Simulation summary

In2GaSe3 in C2/m, biaxial ε_∥ = -4.5%, (001) plane | HSE06@PBE | calculated band gap 1.68 eV